DFT results

In₄AlPSb₄ (space group R3m) by PET-OMAD-S (machine-learned potential) -> elastic stiffness constant C44 19.33 GPa, Hill-averaged Poisson ratio 0.301, empirically estimated Vickers hardness 3.246 GPa, polycrystalline longitudinal sound velocity 3.773 km/s, polycrystalline transverse sound velocity 2.015 km/s, Debye temperature from elastic constants 212.2 K
ZrPdGe (space group P63mc) by DFT (r2SCAN) -> polycrystalline transverse sound velocity 2.761 km/s, Debye temperature from elastic constants 352.1 K
CuAgCdGeSe₂Te₂ (space group P1), uniaxial strain ∥ [010]: -1% by DFT (r2SCAN) -> atomic volume 27 Å³/atom
FeMg₆Ge₂ (space group P6̄2m), -4.5% equibiaxial strain in (112̄0) by hybrid DFT (HSE06) -> computed band gap 0.0 eV
Ti2NbCo3 (space group Amm2), at 2.5 GPa by DFT-PBEsol -> cell parameter a 4.238 Å, lattice parameter b 2.672 Å, c lattice constant 13.88 Å, crystal density 7.718 g/cm³, nearest-neighbor distance averaged over all atoms 2.478 Å, minimum distance from Ti to its nearest neighbors 2.400 Å
PdCrSe4 (space group P2/m) by vdW-DF-cx -> formation energy from the elements -0.4 eV atom⁻¹
Cr₂Ir₂C (space group R3̄m) by DFT (r2SCAN) -> formation energy from the elements -0.1 eV atom⁻¹
Fe₂Co₃Pt (space group P3̄m1) by PET-OMat-S (machine-learned potential) -> atomic volume 12 Å³/atom
BaSrGeS4 (space group P21/m), -2.4% uniaxial strain along [100] by DFT-PBEsol (remark: doubtful) -> electron effective mass m* 0.76 mₑ
rhombohedral elemental sulfur, -2.25% equibiaxial strain in (112̄0) by rev-vdW-DF2 -> median optical excitation energy 4.636 eV, strain energy 2.612 meV per atom, average in-plane stress (σ_xx + σ_yy)/2 (tensile > 0) -0.797 GPa
Rb₂InAsBr₆ (space group R3̄) by DFT (LDA) -> electron effective mass m* 0.17 mₑ
RbIrS2 (space group P-3m1) by hybrid DFT (HSE06) -> bulk modulus 78 GPa
Cr₄InGa (space group P4/nmm) by PET-OMat-S (machine-learned potential) -> lowest Γ-point phonon frequency excluding acoustic modes (imaginary reported as negative) 58.26 cm-1
Nb₅Ni₂ (space group I4/mmm), P = 16 GPa by DFT (r2SCAN) -> atomic volume 15 Å³/atom
Y₃CuAg₂Ga₃ (space group P6̄2m) by PET-MAD-S 1.6 (machine-learned potential) -> lowest Γ-point phonon frequency excluding acoustic modes (imaginary reported as negative) 73.92 cm-1
Ba₃SrGe₂O₆ (space group P3̄m1) by DFT (r2SCAN) -> atomic volume 19 Å³/atom
Mg₂ScTiIr₂Zn₂ (space group P4̄m2) by DFT (r2SCAN) -> crystal density 8.626 g/cm³, nearest-neighbor distance averaged over all atoms 2.703 Å, cell parameter a 4.447 Å, c lattice constant 6.393 Å, mean distance d_avg of the 8 nearest atoms from the Sc site 2.802 Å
Si₂HCl₅ (space group P2₁/c) by DFT (r2SCAN) -> computed E_g^dir 5.421 eV
Ti3Al (space group P63/mmc), -1.2% biaxial strain in the (10-10) plane by DFT (r2SCAN) -> strain energy 3.410 meV per atom, average in-plane stress (σ_xx + σ_yy)/2 (tensile > 0) -2.804 GPa
Lu₂ScNbO₇ (space group Cmcm) by DFT-PBEsol -> atomic volume 12 Å³/atom
CuIr7 (space group Fm-3m), -2% biaxial strain in the (001) plane by DFT (r2SCAN) -> strain energy 18.26 meV per atom, average in-plane stress (σ_xx + σ_yy)/2 (tensile > 0) -10.97 GPa
GdSn (space group Pm-3m) by PBEsol+SOC -> computed band gap 0.0 eV
I₃F (space group Cmc2₁) by DFT (LDA) -> hole conductivity effective mass (directional harmonic mean) 2.253 mₑ
Ba3SrV2O8 (space group Amm2) by v2-sregTM -> electronic density of states near the Fermi level (within about 0.4 eV) 0.293 states/eV per atom, spin polarization around the Fermi energy 91.89 %, largest atomic spin magnetic moment 0.967 μ_B
FeMn₃Pt₃ (space group P1) by DFT-PBEsol -> crystal density 14.40 g/cm³, nearest-neighbor distance averaged over all atoms 2.541 Å, cell parameter a 2.686 Å, lattice parameter b 4.555 Å, c lattice constant 7.957 Å, mean distance d_avg of the 12 nearest atoms from the Pt site 2.682 Å
auric chloride (space group P2₁/c), uniaxially strained by -1.5% along [100], zero transverse strain by r2SCAN+D3(BJ) -> strain energy 0.654 meV per atom, uniaxial stress (+ tensile, − compressive) -0.372 GPa
Ba₂SiOSe₃ (space group P2₁/m) by SevenNet-l3i5+D3(BJ) (machine-learned potential) -> atomic volume 30 Å³/atom
NaLi₂Rh₃O₆ (space group R3̄) by SCAN0 -> computed band gap 4.6 eV
CH₄P₂Te (space group P2₁2₁2), P = 0.5 GPa by HSE06+D3 -> computed E_g^dir 1.516 eV
MnTiCl₆ (space group R3̄), [112̄0]–[0001] shear strain: +1.12% by hybrid DFT (HSE06) -> largest atomic spin magnetic moment 4.573 μ_B, strain energy 0.210 meV per atom, τ 0.253 GPa
hexagonal La2O3 (space group P-3m1), -1% uniaxial strain along [11-20] by DFT-PBEsol (remark: doubtful) -> electron effective mass m* 1.35 mₑ
Co₄CO (space group Fdd2) by DFT-PBEsol -> atomic volume 10 Å³/atom